Computed values

According to r2SCAN meta-GGA, Li2MgAl20 in I4/mmm has a volume of 16.3 Å³/atom.

At the r2SCAN meta-GGA level, the (010) surface of Ba3SrSn2RuO10 in Cmc21 shows an ionization energy of 2.81 eV.